Calculated properties

When an N vacancy with added H near the interface of pseudomorphic Al0.25Ga0.75N on GaN(0001) (in the GaN, 1.6 Å away from interface 1 with Al$_{0.25}$Ga$_{0.75}$N, gallium face (0001)) is calculated with HSE06 (remark: one site in one model; the passivant doesn't stay bonded at the defect; not checked against measurements), the binding energy (positive if bound) relative to interstitial H 5.3 Å into the GaN (Fermi level at the VBM of GaN) is -0.14 eV and the binding energy (positive if bound) relative to interstitial H 5.3 Å into the GaN (Fermi level at mid-gap of GaN) is 0.76 eV.